Simulation summary

formula	symmetry	system	theory	remark	result
amorphous SiO2 with an OH coverage of 4.1 nm⁻²	-	etch step (*O)3Si(OH) + HF(g) → (*O)3SiF + H2O(g) (HF replacing OH), starting geometry around one Si atom: Si-O bonds of 1.60, 1.63, 1.64 and 1.64 Å, in a cell of 1.45 nm²	RPBE//r²SCAN+rVV10	r2SCAN+rVV10 missed its lab check on barriers; one patch of a glass that a learned potential made; one site of one small amorphous model; the surface is metastable, as it has a lower form	ΔE‡ relative to the adsorbed state 1.31 eV
amorphous Ga-Zn oxide (Ga:Zn = 1:1)	-	Zn atom (bonded to 4 O; 3.52 Å from the defect) at interstitial H (charge +1; as a hydroxyl; nearest metals Ga at 2.4 Å, Zn at 2.4 Å, Ga at 3.0 Å, Zn at 3.1 Å and Zn at 3.5 Å)	r2SCAN	not checked against measurements; a learned potential made the glass; without the cell's charged background, about 0.2 eV higher per unit of positive charge; with the core hole its sign may differ	Zn 1s XPS binding energy shift (initial-state approximation) referenced to the mean of all Zn sites in the defect-free film 0.11 eV; ΔE_B(Zn 1s, initial state) with respect to the same site in the defect-free cell 0.08 eV
bixbyite In2O3	-	Mg at the In position next to Ga at the In position, S = 1/2 center of charge 0 and roughly C1 symmetry, on one In site coordinated by 6 O at 2.18 Å on average and another by 6 O at 2.19 Å on average	DD-PBE0 on HSE06 geometries	a lower, rearranged state exists	total spin population on the Ga atoms -0.01 electrons; total spin population on the In atoms -0.01 electrons; total spin population on the Mg atoms -0.01 electrons; total spin population on the O atoms 1.03 electrons
hydroxylated monoclinic HfO2(001), with 7.6 bridging OH per nm²	-	C atom (in C5HF6O2; bonded to O and 2 C; one of 2 alike) of reacted hexafluoroacetylacetone (enol) (split into C5HF6O2 (on Hf) and H (on O)), coverage 0.95 per nm²	r²SCAN on r²SCAN+rVV10 geometries	other products may be lower	ground-state QTAIM charge of C 0.95 e; range of initial-state C 1s core-level shifts among like atoms (max − min) 0.12 eV
Nb	Im-3m	free-standing 1.17 nm thick (110) film, 5 atomic layers, with 6.4 N atoms/nm² adsorbed in an ordered layer on the top face, 300 K, current along [001]	RPBE on rescaled r²SCAN geometries	not checked against measurements; functionals differ widely on its moments	Sharvin conductance per unit width with E_F shifted by -0.2 eV 20.0 G₀/nm; Sharvin conductance per unit width with E_F shifted by -0.1 eV 20.3 G₀/nm; Sharvin conductance per unit width with E_F shifted by +0.1 eV 18.8 G₀/nm; Sharvin conductance per unit width with E_F shifted by +0.2 eV 17.9 G₀/nm
defect-free single crystal of face-centered cubic Cu	-	stretched perpendicular to the (321) plane at 0 K, zero lateral and shear strain, smallest unit cell, which cannot slip, positive values tensile	r2SCAN	-	normal stress at 30% strain 22.2 GPa; normal stress at 33% strain 21.8 GPa; normal stress at 36% strain 21.3 GPa
monoclinic Ga2O3	-	Li interstitial defect next to Li at the Ga position, charge 0, spin 1/2, on the Ga site with 4 O at a mean 1.84 Å, about C1 symmetry, nucleus: O with 3 Ga at 1.85 to 1.99 Å, 2.5 Å from the atom with the most spin	DD-PBE0 on HSE06 geometries	a lower, rearranged state exists	¹⁷O isotropic hyperfine coupling constant -33.5 MHz; A_dip(¹⁷O) (A∥ = A_iso + 2A_dip) -22.4 MHz; oxygen-17 quadrupole coupling constant (QCC) 3.50 MHz; spin-up minus spin-down electron count in the atom's Voronoi cell 0.126 electrons
hexagonal GaN	-	Ge at the Ga position next to Be at the Ga position, charge 0, atom: N with 1 Ge at 1.86 Å, 1 Be at 1.93 Å and 2 Ga at 1.97 Å, 1.9 Å from the defect	r2SCAN	-	N Bader charge q (ground state) -1.69 e; Δq_Bader(N) relative to the pristine bulk -0.08 e
a CuInP2S6-type monolayer of AgScP2S6	-	in a form with no polar shift, on the polar form's lattice	PBEsol	not checked against measurements; it has no polar well	ΔE relative to the polar state 0.0 meV per 10-atom cell
bare Si(100), with buckled dimers (p(2×2))	-	I atom (bonded to Ti) of intact adsorbed TiI4, coverage 0.85 per nm²	HSE06 ΔSCF on r²SCAN+rVV10 geometries	its lab check passed, but had no case like this; at best metastable, as a reacted form is lower; a charge-transfer final state, so the main line may lie higher	I 3d5/2 binding energy (referenced to the vacuum level of the adsorbate-free surface, calibrated to one measured line) 624.17 eV
the gas-phase dissociative ionization e⁻ + CoCp(C2Me2) → Co(C2Me2) + Cp⁺ + 2 e⁻	-	C2Me2: 2-butyne	B2GP-PLYP-D3(BJ)//ωB97X-D3(BJ)	not checked against measurements; a ground state's spin is unsure; spin-contaminated	E_th (thermochemical, 0 K) 12.00 eV
amorphous ternary oxide containing gallium and zinc in a mole ratio of 1 to 5	-	Zn atom (bonded to 3 O; to 4 O without the defect; 2.71 Å from the defect) at an O vacancy (charge +2; the missing O was bonded to 1 Ga and 3 Zn; nearest metals Ga at 2.0 Å, Zn at 2.1 Å, Zn at 2.6 Å, Zn at 2.7 Å and Ga at 3.2 Å)	r2SCAN	such values missed their lab check; a learned potential made the glass	electric quadrupole interaction constant C_Q(⁶⁷Zn) 46.1 MHz; η_Q 0.23